Calculated properties

[r2SCAN] NbAuLi (Cmme): volume = 16.9 Å³ per atom
[r²SCAN+rVV10] RuTeF (P3m1): volume = 18.4 Å³ per atom